Cs2ScInBr6 (space group R-3) | r2SCAN+rVV10 | nearest-neighbour bond length d(Sc–Br) 2.65 Å | nearest-neighbour bond length d(In–Br) 3.13 Å | nearest-neighbour bond length d(Cs–Br) 3.67 Å
Mg6RuO8 (space group Fm-3m) | r²SCAN | Ru 4d electron count per atom (filled states) 5.9 | occupied Ru 4d band center relative to the valence band maximum -4.19 eV | O 2p electron count per atom (filled states) 5.3 | occupied O 2p band center relative to the valence band maximum -4.35 eV
RhTa3S6 (space group P6322) | r²SCAN | real relative permittivity (n² − k²) at 633 nm 4.6 | imaginary part of the dielectric function at 633 nm 7.4
GaAgSc (space group Imm2) | r²SCAN | Sc 3d electron count per atom (filled states) 1.8 | band center ε_3d − EF of occupied Sc states -1.92 eV | Ag 4d electron count per atom (filled states) 9.7 | band center ε_4d − EF of occupied Ag states -5.54 eV | Ga 4s electron count per atom (filled states) 1.3 | band center ε_4s − EF of occupied Ga states -6.73 eV
AgPtCaSr (space group Amm2) | r²SCAN (remark: metallic, and in good metals electrons carry most of the heat) | bulk-to-shear modulus ratio 2.19 | longitudinal sound velocity 3.38 km/s | shear sound velocity 1.80 km/s | Debye-averaged speed of sound 2.01 km/s | TD 201 K | minimum lattice thermal conductivity κ_min 0.44 W/m-K
Zn2Na2TeO6 (space group C2/m) | r2SCAN shifted to the HSE06 gap | index of refraction at 589 nm for light polarized perpendicular to the ab-plane 1.74 | RI at 589 nm (along a) 1.82 | refractive index nb at 589 nm 1.83
SnGa3Cu4Ca2 (space group P-4m2) | r²SCAN | Cu 3d electron count per atom (filled states) 9.7 | band center ε_3d − EF of occupied Cu states -3.36 eV | Ga 4s electron count per atom (filled states) 1.4 | band center ε_4s − EF of occupied Ga states -6.39 eV | Ga 4p electron count per atom (filled states) 2.8 | band center ε_4p − EF of occupied Ga states -2.61 eV
Cu3WSe4 (space group P-43m) | r²SCAN | λ at the reflectance dip 400 nm | R_min at the reflectivity dip 29 %
AlFeV (space group I4mm) | r²SCAN | λ at the reflectance dip 570 nm | R_min at the reflectivity dip 49 %
SrAg2SnSe4 (space group I222) | r2SCAN+rVV10 shifted to the HSE06 gap | RI at 589 nm (along a) 3.24 | refractive index nb at 589 nm 3.30 | refractive index n in the crystallographic c direction at λ = 589 nm 2.83
ordered Ba0.5Sr0.5Pt (space group P-6m2) | r²SCAN | Ba 5d PDOS at EF (states/eV/Ba atom) 0.27 | Sr 4d PDOS at EF (states/eV/Sr atom) 0.19 | Pt 5d PDOS at EF (states/eV/Pt atom) 0.058
Tm2Ba3O5Cl2 (space group I4/mmm) | r²SCAN | energy spacing of the two uppermost valence bands 0.00 eV
Al2InSc2 (space group P4/mbm) | r²SCAN | Sc 3d electron count per atom (filled states) 2.0 | band center ε_3d − EF of occupied Sc states -1.55 eV | In 5s electron count per atom (filled states) 1.1 | band center ε_5s − EF of occupied In states -5.98 eV | In 5p electron count per atom (filled states) 2.2 | band center ε_5p − EF of occupied In states -2.94 eV
Pb2PO4I (space group P21/c) | r²SCAN | nearest-neighbour bond length d(P–O) 1.53 Å | nearest-neighbour bond length d(Pb–O) 2.40 Å | nearest-neighbour bond length d(Pb–I) 3.29 Å
Zn6Sc2Y (space group P6/mmm) | r²SCAN | ρλ along the worst axis 16.0 ×10⁻¹⁶ Ω m²
Mg2VP3O11 (space group P21/c) | r2SCAN+U shifted to the HSE06 gap | photon energy at which the direct absorption coefficient reaches 1 μm⁻¹ 3.54 eV | computed offset of the absorption onset above the band gap 0.17 eV | photon energy at which the direct absorption coefficient reaches 10 μm⁻¹ 4.95 eV | direct absorption coefficient at 589 nm 0.00 per μm | photovoltaic efficiency limit of a 0.5 μm film from direct optical transitions 0.6 %